{"compound": "ZnSrCl4", "space_group": "I41/a", "method": "r2SCAN", "mean atomic volume [A^3/atom]": 25.4}
{"compound": "RhNbAs2", "space_group": "Pnma", "method": "MACE-MPA-0 (machine-learned potential)", "bulk modulus K [GPa]": 149}
{"compound": "Rb2TaF2Br4", "space_group": "C2/m", "system": "Se substituting for Br (site 2 of 2), 1 in 16", "method": "r2SCAN", "density of electronic states g(E) within roughly 0.4 eV on either side of the Fermi level [states/eV per atom]": 0.253}
{"compound": "Mo8W2Nb(001) slab", "space_group": "C2/m", "system": "11.9 Å film", "method": "vdW-DF2", "remark": "doubtful: it includes the strain energy of another functional's geometry", "surface energy γ [J m⁻²]": 2.68}
{"compound": "GaIr3La2", "space_group": "R-3m", "method": "r2SCAN", "cell length a [angstrom]": 5.708, "lattice parameter c [angstrom]": 12.22}
{"compound": "TiLu2O5", "space_group": "P21/m", "system": "point defect V_O^× (next to 3 Lu and 1 Ti), 32-atom cell", "method": "r2SCAN", "mean outward relaxation of the nearest neighbours around the defect [angstrom]": 0.009, "maximum change in position of a host atom [angstrom]": 0.153}
{"compound": "Pt5Cu", "space_group": "Cmmm", "method": "PET-OMat-S (machine-learned potential)", "bulk modulus K [GPa]": 226}
{"compound": "Cu3RuLa4", "space_group": "Pmm2", "system": "point defect Au_Cu (next to 7 La and 2 Ru), 1 in 12", "method": "PET-OMat-S (machine-learned potential)", "substitutional energy [eV]": -1.23}